Compound; System; Functional; Remark; Result
near-interface oxygen vacancy in a-La2O3/a-HfO2; 0.5 Å into the amorphous La2O3 from interface 1, total charge 0, reaction: the O vacancy + H2 → 2 H on its cations; HSE06; "one path at one site in one model; the H2 is bound to the site; not checked against measurements"; energy of the final state relative to the neutral site alone and H2 in the gas -2.04 eV
RhAl(110)/SiO2(0001) coincidence interface (α-quartz, O-terminated), P on Rh site; 1.25 nm² of interface per solute atom, surface cell ratio 10:6, relative rotation 0°, residual SiO2 strain 0.9% / -1.1%; PBEsol; "the same calculation in r2SCAN missed its lab check; an idealized interface, with no sites tried inside the SiO2; the partner has distorted; a lower, rearranged form isn't counted; the conductor would break within itself first; the fracture surfaces are metastable; the bare oxygen-rich face may have a lower form"; Rice-Wang change in the work of separation per solute atom (negative if embrittling) (solute on the RhAl fracture surface) 1.92 eV
m-hafnium oxide; H-Ta pair (H_i–Ta_Hf), μ_tot(q = 0) = 0 μB, μ_tot(q = -1) = 1 μB; r2SCAN; this method missed its lab check; "transition level above valence band (0/-1) 4.25 eV; transition level below conduction band (0/-1) 0.33 eV"
gaseous SiH2(OMe); name: dihydrido(methoxo)silicon; G0W0@ωB97X-D3(BJ)//ωB97X-D3(BJ); not checked against measurements; binding energy of occupied level 13 (counted from the highest, with levels of like energy grouped) 31.5 eV